First-principles data

A sheet of SnGeSSe3 (space group Pm) (2 layers) was studied in r2SCAN+D3(BJ) (remark: doubtful), where its ionisation energy equals 5.91 eV.

Within r²SCAN, WMoO6 (space group Pm, No. 6) (remark: doubtful) is found to have a conduction-band effective mass of 0.86 m_e.